DFT results

MACE-MPA-0 (machine-learned potential) run on Cu5Al in Cmmm (remark: without LO-TO splitting) finished: highest optical phonon frequency at Γ = 276 cm⁻¹
HSE run on Sc-Cu compound ScCu₅ in P6/mmm (remark: without LO-TO splitting) finished: highest optical phonon frequency at Γ = 296 cm⁻¹